Computed values

DFT (r2SCAN) predicts that tetragonal Co3 Hf8 Ni1 in No. 123 has a V/N of 17.8 A^3/atom.